DFT results

H_i in a-In-Mg-Zn-O (In:Mg:Zn = 3:1:2) (per-site values, averaged) was studied in HSE06 (remark: a learned potential made the glass; not checked against measurements; some of its traps are shallow in r2SCAN, and may ionise in a larger cell), where its E(OH beside 2 trapped e⁻) − E(hydride) at charge -1 equals -0.53 eV.
Within DD-PBE0, H_i in a-In-Sn-Zn-O (In:Sn:Zn = 3:1:2) (per-site values, averaged) (remark: a learned potential made the glass; not checked against measurements; some of its traps are shallow in r2SCAN, and may ionise in a larger cell) is found to have an E(OH beside 2 trapped e⁻) − E(hydride) at charge -1 of -0.61 eV.